First-principles data

[r²SCAN ΔSCF on r²SCAN+rVV10 geometries] uncovered (0001) face of cobalt, C atom (bonded to 3 H and C) of intact adsorbed MeCHO, 1.19 nm⁻² coverage: binding energy Eb of the carbon 1s level with respect to the Fermi energy after calibration to one experimental line = 284.52 eV
[ωB97X-D3(BJ)] gaseous Ti(OH)3⁺, singlet, cation of: trihydroxotitanium: zero-point vibrational energy = 1.075 eV, minimum harmonic frequency ω_min = 91 cm⁻¹, highest vibrational frequency in the harmonic approximation = 3864 cm⁻¹